Simulation summary

We ran r²SCAN+rVV10 on Rb2ScNpSe4 (P2/m) and found that its Sc–Se nearest-neighbor distance is 2.76 Å, its Np–Se nearest-neighbor distance is 2.92 Å and its Rb–Se nearest-neighbor distance is 3.34 Å.

When HfTiNi4Al2 (P-6m2) is calculated with r2SCAN meta-GGA, the Ni–Al nearest-neighbor distance is 2.40 Å, the Ti–Ni nearest-neighbor distance is 2.56 Å and the Hf–Ni nearest-neighbor distance is 2.66 Å.

When C24H34O6 (C2) is calculated with r²SCAN+rVV10, the C–H nearest-neighbor distance is 1.08 Å, the C–O nearest-neighbor distance is 1.36 Å and the minimum C–C interatomic distance is 1.39 Å.

When HfNiPdIn (F-43m) is calculated with r2SCAN meta-GGA, the Hf–Ni nearest-neighbor distance is 2.77 Å and the Pd–In nearest-neighbor distance is 2.77 Å.

We ran r²SCAN+rVV10 on Cs4NaCa3Br12 (Im-3m) and found that its Ca–Br nearest-neighbor distance is 2.81 Å, its Na–Br nearest-neighbor distance is 2.84 Å and its Cs–Br nearest-neighbor distance is 3.99 Å.

When La6HgGe2S14 (P3) is calculated with r2SCAN meta-GGA, the Ge–S nearest-neighbor distance is 2.18 Å, the Hg–S nearest-neighbor distance is 2.69 Å and the La–S nearest-neighbor distance is 2.90 Å.

When ScPd2In3 (Pmc21) is calculated with r2SCAN meta-GGA, the Pd–In nearest-neighbor distance is 2.68 Å and the Sc–Pd nearest-neighbor distance is 2.80 Å.

We ran r2SCAN meta-GGA on La4CoCu3 (Pmm2) and found that its minimum Cu–Cu interatomic distance is 2.66 Å, its Co–Cu nearest-neighbor distance is 2.77 Å, its La–Co nearest-neighbor distance is 2.93 Å and its La–Cu nearest-neighbor distance is 2.95 Å.